Simulation summary

formula; space group; case; functional; remark; E_form [eV atom⁻¹]
tetragonal MgGeSbAs; P-4, no. 81; SL with (m, n) = (2, 2); SG4; -; -0.1
CrMoP2; P-6m2; 4 + 4 superlattice; vdW-DF2; doubtful: it includes the strain energy of another functional's geometry; -0.2